Simulation summary

With r2SCAN+rVV10 on rescaled rev-vdW-DF2 geometries, we obtain for interstitial hydrogen just below the silicon-terminated (021) surface of ZrSi2 (axes c < a < b, 1.6 H atoms/nm², most stable site within 2.58 Å below the surface) (remark: the same calculation in rev-vdW-DF2 missed its lab check on pure metals) an absorption energy of H relative to ½ H2(g) (negative = exothermic) of 0.36 eV and an energy relative to adsorbed H of 0.93 eV.

Calculations on N-terminated ε-TaN(10-11) slab with C in a subsurface interstitial position (1.2 C nm⁻², minimum-energy site for 2.15 Å ≤ depth ≤ 4.3 Å) with RPBE on rescaled rev-vdW-DF2 geometries (remark: the same calculation in rev-vdW-DF2 missed its lab check on pure metals; metastable, as a structure with a displaced host atom lies lower) yield an E_abs(C) relative to gas-phase CH4 minus 2 H2 (negative = energetically favorable) of 5.55 eV and an energy relative to adsorbed C of 3.44 eV.

With RPBE on rescaled rev-vdW-DF2 geometries, we obtain for F absorbed interstitially beneath the Si-terminated (021) surface of C49 TiSi2 (axes a < c < b, 1.2 F atoms/nm², most stable site 2.37 to 4.73 Å deep) (remark: the same calculation in rev-vdW-DF2 missed its lab check on pure metals; the real surface would probably be partly covered by its own adatoms; metastable, as a structure with a displaced host atom lies lower) an energy of absorption per F atom from HF gas, releasing ½ H2 gas (negative for exothermic uptake) of 3.13 eV and an energy relative to adsorbed F of 4.13 eV.

Calculations on C absorbed interstitially just beneath the RuAl(110) surface with Al/Ru termination (1.3 C/nm², most stable site at depth ≤ 2.15 Å) with rev-vdW-DF2 (remark: this method missed its lab check on pure metals) yield an E_abs(C) relative to gas-phase CH4 minus 2 H2 (negative = energetically favorable) of 1.80 eV and an energy relative to adsorbed C of 0.59 eV.

Calculations on interstitial carbon just below the aluminum-terminated (100) surface of NiAl (1.5 C nm⁻², minimum-energy site for 2.15 Å ≤ depth ≤ 4.3 Å) with r2SCAN+rVV10 on rescaled rev-vdW-DF2 geometries (remark: the same calculation in rev-vdW-DF2 missed its lab check on pure metals; the clean slab may be magnetic) yield an E_abs(C) relative to gas-phase CH4 minus 2 H2 (negative = energetically favorable) of 4.28 eV.

Calculations on subsurface interstitial B under the Nb(110) surface (1.6 B atoms/nm², most stable site up to 2.15 Å deep) with rev-vdW-DF2 (remark: this method missed its lab check on pure metals) yield a B absorption energy E_abs referenced to gas-phase BH3 − 3/2 H2 (negative values are exothermic) of -1.14 eV and an energy relative to adsorbed B of -0.31 eV.

Calculations on Cl at a subsurface interstitial site of Ru(10-11) (1.5 Cl nm⁻², minimum-energy site for 2.15 Å ≤ depth ≤ 4.3 Å) with rev-vdW-DF2 (remark: this method missed its lab check on pure metals; metastable, as a structure with a displaced host atom lies over 1 eV lower) yield an energy of absorption per Cl atom from HCl gas, releasing ½ H2 gas (negative for exothermic uptake) of 6.97 eV and an energy relative to adsorbed Cl of 8.83 eV.

Calculations on C at a subsurface interstitial site of Mo(100) (1.3 C nm⁻², minimum-energy site for 2.15 Å ≤ depth ≤ 4.3 Å) with RPBE on rescaled rev-vdW-DF2 geometries (remark: the same calculation in rev-vdW-DF2 missed its lab check on pure metals) yield an E_abs(C) relative to gas-phase CH4 minus 2 H2 (negative = energetically favorable) of 2.42 eV and an energy relative to adsorbed C of 2.30 eV.

Calculations on subsurface O interstitial in Si-terminated h-MoSi2(10-11) (1.4 O nm⁻², minimum-energy site for 2.15 Å ≤ depth ≤ 4.3 Å) with rev-vdW-DF2 (remark: this method missed its lab check on pure metals) yield an absorption energy (O referenced to gas-phase H2O − H2, negative = exothermic) of 2.16 eV and an energy relative to adsorbed O of 3.22 eV.

With RPBE on rescaled rev-vdW-DF2 geometries, we obtain for N absorbed interstitially just beneath the Ti5Si3(0001) surface with Si/Ti termination (2.1 N nm⁻², minimum-energy site for 2.15 Å ≤ depth ≤ 4.3 Å) (remark: the same calculation in rev-vdW-DF2 missed its lab check on pure metals) a N absorption energy E_abs referenced to gas-phase NH3 − 3/2 H2 (negative values are exothermic) of -2.54 eV and an energy relative to adsorbed N of -1.27 eV.

With rev-vdW-DF2, we obtain for subsurface interstitial N under the stepped Rh(211) surface (1.4 N atoms/nm², most stable site up to 2.15 Å deep) (remark: this method missed its lab check on pure metals) a N absorption energy E_abs referenced to gas-phase NH3 − 3/2 H2 (negative values are exothermic) of 1.43 eV and an energy relative to adsorbed N of 1.36 eV.

With rev-vdW-DF2, we obtain for O absorbed interstitially just beneath the CoSi2(110) surface with Co/Si termination (1.2 O nm⁻², minimum-energy site for 2.15 Å ≤ depth ≤ 4.3 Å) (remark: this method missed its lab check on pure metals) an absorption energy (O referenced to gas-phase H2O − H2, negative = exothermic) of 1.16 eV and an energy relative to adsorbed O of 2.41 eV.

With BEEF-vdW on rescaled rev-vdW-DF2 geometries, we obtain for C at a subsurface interstitial site of W(100) (1.2 C nm⁻², minimum-energy site for 2.15 Å ≤ depth ≤ 4.3 Å) (remark: the same calculation in rev-vdW-DF2 missed its lab check on pure metals) an E_abs(C) relative to gas-phase CH4 minus 2 H2 (negative = energetically favorable) of 2.80 eV and an energy relative to adsorbed C of 2.98 eV.